Calculated properties

According to HSE06-D3(BJ)//r2SCAN+rVV10, the reaction O-SiMe3* + H2O → O-H* + SiMe3(OH) (inhibitor's displacement; following O-H* + SiMe3(NMe2) → O-SiMe3* + HNMe2; the grafted Si is bonded to one O of the surface) on hydroxylated α-Al2O3(0001) surface (15.3 bridging OH nm⁻²) (1.37 nm² simulation cell) (remark: not checked against measurements) has a precursor-state adsorption energy before reaction (negative = bound) of -0.63 eV and an energy change from the separated reactants to the separated products, at the energetically preferred site found of 0.22 eV.